Simulation summary

* baddeleyite-type HfO<sub>2</sub>, H<sub>i</sub>–Zr<sub>Hf</sub> pair, charge 0, spin 1/2, about C1 symmetry, nucleus: Zr with 7 O at 2.14 to 2.25 Å and 1 H at 2.34 Å, part of the defect and with the most spin: HSE06 (remark: hardly checked against measurements for such a metal; this charge is never the stable one; the orbital term is left out, and may be large; the isotropic part lacks core polarization) anisotropic component (A∥ − A<sub>iso</sub>)/2 of the ⁹¹Zr hyperfine tensor -14.5 MHz
* clean NiAl(110), ordered monolayer of the carboxylic acid C7H6O2 (R-COOH → RCOO* + ½ H2, R = phenyl), 3.46 molecules per nm², 2 per cell: rev-vdW-DF2 (remark: not checked against measurements) monolayer formation energy per molecule from the uncoated substrate and the vapor (negative values favorable) -1.81 eV, SAM formation energy per area vs the unfunctionalized surface and gas-phase precursor (favorable when negative) -6.3 eV/nm², WF of the uncoated surface 4.89 eV
* Al<sub>2</sub>O<sub>3</sub>/Al<sub>0.25</sub>Ga<sub>0.75</sub>N(0001) stack, Al atom (bonded to 4 O at 1.73 to 1.81 Å; 2.2 Å from the defect's centre; 2.6 Å into the amorphous Al2O3 from the interface at the Ga face (0001) of Al0.25Ga0.75N) at an O vacancy (charge +2; 3.0 Å into the amorphous Al2O3 from the interface at the Ga face (0001) of Al0.25Ga0.75N) in a stack: PBEsol ΔSCF on HSE06 geometries (remark: atoms' shifts narrowly missed their lab check; one small model of the interface; the glass has partly ordered; the frozen core made Al's shifts 12% off in test molecules; includes this model's interface dipole) Al 2p core-level shift (CLS) from the mean binding energy inside the Al<sub>0.25</sub>Ga<sub>0.75</sub>N in the absence of the defect 1.60 eV, initial-state contribution to the Al 2p core-level shift relative to the mean line position inside defect-free Al<sub>0.25</sub>Ga<sub>0.75</sub>N 0.98 eV, screening part of ΔBE(Al 2p) vs. avg. BE inside defect-free Al<sub>0.25</sub>Ga<sub>0.75</sub>N 0.62 eV
* α-Ge, N<sub>Ge</sub>–Ga<sub>Ge</sub> pair, at the measured lattice, charge -1, spin 1/2, about C3v symmetry, nucleus: N with 3 Ge at 2.08 Å and 1 Ga at 2.14 Å, part of the defect, 2.08 Å from the atom with the most spin: HSE06 (remark: the cell is far too small for this state; sensitive to the k-mesh) nitrogen-14 hyperfine interaction tensor eigenvalue closest to zero 152 MHz, intermediate-magnitude principal value of the ¹⁴N hyperfine tensor 152 MHz, largest-magnitude principal value of the ¹⁴N hyperfine tensor 155 MHz, core spin-polarisation contribution to the ¹⁴N Fermi contact term 3.90 MHz
* amorphous SiOₓ with x = 1.5 (modelled as Si44O66), one HF molecule, at one cell's bottleneck, in a ring of 7 Si and 5 O atoms, centred 2.05 Å from the nearest atom of the undisturbed glass, closest contact H to O 1.43 Å: r2SCAN on r2SCAN+rVV10 geometries (remark: not checked against measurements; the glass is a bond-switching model) E<sub>TS</sub> − E<sub>gas</sub> for permeation (TS: highest point of the easiest path through the glass, gas: free-gas reference state) 0.33 eV, E<sub>TS</sub> − E<sub>min</sub> for diffusion (TS: highest point of the easiest path through the glass, min: lowest-energy site) 0.76 eV
* adsorbate-free Mo(110), surface Mo atom (bonded to H and 10 Mo; level with the adsorbate-free surface's top heavy atom; one of 2 alike) beside reacted SiH3 (split into SiH (on Mo) and 2 × H (on Mo)), coverage 0.89 per nm²: PBEsol ΔSCF on r2SCAN+rVV10 geometries (remark: its lab check passed, but had no case like this; other products may be lower) Mo 3d5/2 core-level binding energy relative to E<sub>F</sub> (calibrated against one experimental peak) 227.70 eV, Mo 3d5/2 core-level shift with respect to the substrate line -0.19 eV
* Ru [P6<sub>3</sub>/mmc], Mn_Ru-C_i pair, 96-site supercell, 1.97 Å apart, sharing 4 host neighbours, C beside 5 Ru: r²SCAN shortest C-Ru interatomic distance 1.99 Å
* a-GaZnO (Ga:Zn = 5:1), Ga atom (bonded to 5 O; 3.55 Å from the defect) at interstitial H (charge -1; as H on metal; nearest metals Ga at 1.5 Å, Ga at 2.7 Å, Ga at 2.8 Å, Ga at 3.2 Å and Zn at 3.4 Å): r²SCAN (remark: not checked against measurements; a learned potential made the glass; usually not the lowest form at this charge; without the cell's charged background, about 0.2 eV higher per unit of positive charge; with the core hole its sign may differ) Ga 1s binding energy shift in the initial-state approximation, relative to the Ga mean in the pristine film 0.19 eV, initial-state ΔBE(Ga 1s) vs. the same atom without the defect -0.05 eV
* FeCl<sub>2</sub> (10-14) surface, reaction Fe* + CH3CN(g) → Fe(CH3CN)* at a top Fe atom (originally bonded to 5 Cl), 1.50 nm² cell: rev-vdW-DF2//r2SCAN+rVV10 (remark: not checked against measurements; its electronic state is in doubt) ΔE of ligand uptake -0.69 eV
* amorphous In-Ga oxide (In:Ga = 3:1), In atom (bonded to 7 O; to 6 O without the defect; 3.99 Å from the defect) at interstitial H (charge -1; as H on metal; nearest metals In at 1.8 Å, In at 1.9 Å, In at 2.9 Å, In at 3.2 Å and In at 3.3 Å): r²SCAN (remark: not checked against measurements; a learned potential made the glass; usually not the lowest form at this charge; without the cell's charged background, about 0.2 eV higher per unit of positive charge; with the core hole its sign may differ) In 1s binding energy shift in the initial-state approximation, relative to the In mean in the pristine film -0.06 eV, initial-state ΔBE(In 1s) vs. the same atom without the defect -0.02 eV
* amorphous Ta<sub>2</sub>O<sub>5</sub> with 4.7 OH groups/nm², N atom (bonded to 2 H and C, and to Ta of the surface) of intact adsorbed aniline, coverage 0.79 per nm²: r2SCAN+rVV10 (remark: one small patch, and a learned potential made the glass; the surface is metastable, as it has a lower form) nitrogen–hydrogen bond length 1.02 Å, nitrogen–carbon bond length 1.43 Å, distance from adsorbate N to the bonded surface Ta atom 2.44 Å, vertical distance above the highest heavy atom of the adsorbate-free surface -1.6 Å
* the reaction AlH(CH3)2* → Al(CH3)2* + H* on Al/Sc-terminated Al3Sc(111) precovered with 5.2 I per nm², 1.16 nm² cell: harmonic transition-state theory on RPBE//rev-vdW-DF2 (remark: any barrier to entering the layer is left out) log10 of the reactive sticking coefficient at 300 °C, neglecting site blocking by the layer -5.2
* Ru(EtCp)2 adsorbed on fluorinated bixbyite In2O3(111), with 3.4 bridging F per nm², coverage 0.56 per nm², intact: r2SCAN+rVV10 q<sub>ads</sub> (Bader, net) 0.11 e, adsorbate-induced shift of the vacuum level -0.71 eV
* reaction Co(EtCp)2* + O* → Co(cyclo[C(CHCH3)CHCHCHCH])(EtCp)* + OH* on Co(0001): harmonic transition-state theory on r2SCAN+rVV10//rev-vdW-DF2 (remark: the same calculation in rev-vdW-DF2 missed its lab check on barriers; its magnetic state may differ from rev-vdW-DF2's; an adsorbate's ring lies on the surface, and has nearly left its metal; no saddle, and the path may rise further) log10 of the site-normalized backward rate constant in s⁻¹ at unit coverages, 300 °C -0.8
* amorphous In-Zn oxide (In:Zn = 1:1), In atom (bonded to 5 O; 3.08 Å from the defect) at interstitial H (charge -1; as a hydroxyl; nearest metals Zn at 2.4 Å, Zn at 2.5 Å, Zn at 2.8 Å, Zn at 2.8 Å and Zn at 2.8 Å): HSE06 on r2SCAN geometries (remark: such values missed their lab check, which had only other elements; a learned potential made the glass; it may ionize in a larger cell; metals trap two of the electrons, and in HSE06 such forms are almost never as stable as charge +1) nuclear quadrupole interaction constant C_Q(¹¹⁵In) -183 MHz
* gas-phase dissociative electron attachment e⁻ + TiCl3(dmae) → TiCl2(dmae)⁻ + Cl, dmae: 2-dimethylaminoethoxo: r2SCAN-D4//ωB97X-D3(BJ) (remark: not checked against measurements) thermochemical threshold E<sub>th</sub>(0 K) 3.27 eV
* amorphous oxide with a metal composition of In:Ga:Zn = 1:4:1, O atom (neighbours Ga at 1.82 Å (which has 4 O), Ga at 1.85 Å (4 O), Zn at 2.02 Å (5 O)), defect-free, quenched sample 6, 1 eV broadening, energy scale calibrated to ZnO's measured peak: LAK with a full core hole on r2SCAN geometries (remark: not checked against measurements; a learned potential made the glass) peak absorption cross section at the oxygen K edge (1st peak out of 2) 0.89 Mb, oxygen K-edge photoabsorption cross section at peak 2 of 2 0.97 Mb
* (0001)-oriented β-Si<sub>3</sub>N<sub>4</sub> with surface concentrations of 6.0 × 10¹⁴ NH<sub>2</sub>/cm² and 6.0 × 10¹⁴ NH/cm², C atom (in C2H7NSi; bonded to 3 H and N; one of 2 alike) of the adsorbed product of the step N-SiH(NMe2)2* + H → N-SiH(NMe2)* + HNMe2 (earlier: SiH(NMe2)3 binds at N-H and loses NMe2 as HNMe2), coverage 0.67 per nm²: r2SCAN+rVV10 (remark: the product may have lower forms) minimum bond distance r<sub>min</sub>(C–H) 1.09 Å, max. C-H bond distance 1.10 Å, carbon–nitrogen bond length 1.45 Å, vertical distance above the highest heavy atom of the adsorbate-free surface 2.5 Å
* Ti_Zr in ZrSi<sub>2</sub>(021) (Si-terminated, site depth 4.3 Å), axes c < a < b: rev-vdW-DF2 (remark: this method missed its lab check on pure metals) E<sub>f</sub>(Ti_Zr) with respect to solid Ti and Zr 0.61 eV, energy of segregation from the corresponding site 4.6 Å deep to this site (negative if favorable) 0.05 eV
* monoclinic Ga<sub>2</sub>O<sub>3</sub>, point defect Ir<sub>Ga</sub>, on the Ga site with 6 O neighbours at a mean 2.00 Å, net spin 2 μB at charge +2 and 1 μB at charge +1: HISS (remark: the host also self-traps holes; such values missed their lab check) E<sub>em</sub> for hole capture at q = +1 (vertical, if radiative) 0.57 eV, E<sub>abs</sub> for hole photoemission to the valence band from q = +2 (vertical) 2.28 eV
* α-Al<sub>2</sub>O<sub>3</sub>, V<sub>O</sub>–Ga<sub>Al</sub> pair, in its lowest form at each charge: HSE06 (remark: its two charges lie on unlike sites or axes; not checked against measurements) thermodynamic transition level ε(+2/0) relative to the valence band maximum at a hydrostatic volumetric strain of -1.5% 3.165 eV, thermodynamic transition level ε(+2/0) relative to the valence band maximum at a hydrostatic volumetric strain of +1.5% 3.288 eV, (+2/0) charge transition level above the VBM at -2% biaxial strain in the (001) plane 3.023 eV, (+2/0) charge transition level above the VBM at +2% biaxial strain in the (001) plane 3.221 eV, ε(+2/0) − E<sub>VBM</sub> for the lowest-energy orientation under [100] uniaxial stress at -1% strain 3.175 eV, ε(+2/0) − E<sub>VBM</sub> for the lowest-energy orientation under [100] uniaxial stress at +1% strain 3.209 eV
* aqueous [Rh(C<sub>2</sub>O<sub>4</sub>)(H<sub>2</sub>O)<sub>4</sub>]⁺ ion, octahedral, singlet, ligand bound by 2 carboxyl O; ligand, in any protonation state: oxalate: B3LYP-D4/C-PCM with no outer waters rhodium–carboxyl oxygen bond length 1.991 Å, shortest Rh–OH2 bond length 2.049 Å, largest Rh–O<sub>w</sub> bond distance 2.090 Å
* a-InGaO (In:Ga = 1:1), In atom (bonded to 5 O; 3.03 Å from the defect) at an O vacancy holding one H (charge +1; as H on metal; the missing O was bonded to 3 In and 1 Ga; nearest metals In at 2.5 Å, In at 2.5 Å, In at 2.7 Å, Ga at 2.7 Å and In at 3.0 Å): LAK on r2SCAN geometries (remark: such values missed their lab check, which had only other elements; a learned potential made the glass; includes a lasting rearrangement of the glass) nuclear quadrupole interaction constant C_Q(¹¹⁵In) -123 MHz
* 2H-phase WS<sub>2</sub> (P63/mmc) with 1% Sb-for-S substitution (dopant concentration 3.7×10²⁰ cm⁻³), bulk layered crystal, periodic array of neutral dopants, at the undoped r2SCAN+rVV10 lattice, no spin-orbit coupling: LAK on r2SCAN+rVV10 geometries (remark: not checked against measurements) E<sub>V</sub> − E<sub>F</sub> 0.255 eV, depth of E<sub>F</sub> below the CB edge 1.404 eV
* a single Ru adatom on Ir(111) with a quarter monolayer of Cl: GGA-PBEsol (remark: the same calculation in r2SCAN+rVV10 missed its lab check on metal adatoms; the added element's arrangement is assumed; one such structure, met by chance) adsorption energy from the free atom, once it has entered or rearranged the surface -6.804 eV
* Cu substituted on the Co sublattice at the Si-terminated CoSi<sub>2</sub>(111) ‖ Ru(0001) coincidence interface, one solute atom per 0.86 nm², matched at 7:13 surface cells, rotated by 5.2°, Ru strained by 2% and 2%: r²SCAN (remark: not checked against measurements; an idealized interface, with no sites tried inside the Ru) minimum segregation energy over all sites, relative to a substitutional site in bulk CoSi<sub>2</sub> (negative if bound) -0.23 eV
* amorphous oxide with a metal composition of In:Ga:Zn = 3:1:1, In atom (bonded to 5 O; 3.87 Å from the defect) at an O vacancy with one H 2.8 Å away (charge -1; as H on metal; the missing O was bonded to 3 In and 1 Ga; the metals nearest to the vacant site are Ga at 1.4 Å, In at 2.0 Å, In at 2.5 Å, In at 3.6 Å and Ga at 3.9 Å): r²SCAN (remark: such values missed their lab check, which had only other elements; a learned potential made the glass; metals trap two of the electrons, and in HSE06 such forms are almost never as stable as charge +1) nuclear quadrupole interaction constant C_Q(¹¹⁵In) 329 MHz, quadrupolar asymmetry parameter η<sub>Q</sub> 0.51
* reaction Rh(acac)(cod)* + O* → Rh(cod)* + CH3C(O)2CHC(CH3)O* on Rh(111) precovered with 5.1 O per nm², 1.57 nm² cell, acac: acetylacetonate, cod: 1,5-cyclooctadiene: r2SCAN+rVV10//rev-vdW-DF2 (remark: the same calculation in rev-vdW-DF2 missed its lab check on clean surfaces' barriers; the barrier may be far too high, as the path may not begin at the reactant's lowest pose; the barrier may be too low, as DFT didn't follow the whole path; DFT didn't follow the whole path; the slab's lower magnetic state isn't used) transition-state energy relative to the separately adsorbed reactants 1.75 eV
* Pt/a-HfO<sub>2</sub>/Pt junction with (111)-oriented electrodes, H on O's site (1.9 Å into the amorphous HfO2 from the electrode's outer plane; nearest its centre are H at 0.0 Å, O at 1.0 Å and Pt at 2.1 Å) in a stack: PBEsol on r2SCAN geometries (remark: atoms' shifts narrowly missed their lab check; one small model of the interface; the stack has a lower, rebuilt form; includes a wider rearrangement of the stack; atoms move off their sites) defect-induced initial-state O 1s core-level shift for one atom 1.0 Å from the defect center 0.79 eV, defect-induced initial-state Pt 4f core-level shift for one atom 2.1 Å from the defect center 0.12 eV, defect-induced initial-state O 1s core-level shift for one atom 2.6 Å from the defect center 0.17 eV, defect-induced initial-state Hf 4f binding-energy shift for one atom 2.6 Å from the defect center (lower-valued of 2 site types at that distance) 0.05 eV, defect-induced Hf 4f BE shift without final-state effects (one atom 2.6 Å from the defect center, higher signed value of the 2 site types there) 0.42 eV, defect-induced initial-state O 1s core-level shift for one atom 2.8 Å from the defect center 0.04 eV
* bare zinc-blende ZnS(110), O atom (bonded to Mo, and to Zn of the surface; one of 2 alike) of intact adsorbed MoO2Cl2, coverage 0.82 per nm²: r2SCAN+rVV10 oxygen–molybdenum bond length 1.71 Å, distance from adsorbate O to the bonded surface Zn atom 2.18 Å, vertical distance above the highest heavy atom of the adsorbate-free surface 1.1 Å
* atomic N adsorbed on bare tetragonal W2N(001), of the β-Mo2N type, coverage 0.68 per nm²: vdW-DF2 (remark: the same calculation in r2SCAN+rVV10 missed its lab check; the clean slab has a lower form in this method; the surface is metastable, as it has a lower form) E<sub>ads</sub> (negative for stable adsorption) -5.81 eV, adsorption energy E<sub>ads</sub>, with ½ E(N<sub>2</sub>) as the adsorbate reference -0.69 eV
* wurtzite GaN [P6<sub>3</sub>mc], Ge<sub>Ga</sub>–Fe<sub>Ga</sub> pair, net spin 5 μB at charge +1 and 4 μB at charge 0: HISS configuration-coordinate difference ΔQ between the q = +1 and q = 0 equilibrium geometries 0.95 amu^½ Å, peak atomic displacement for the +1/0 charge-state pair 0.09 Å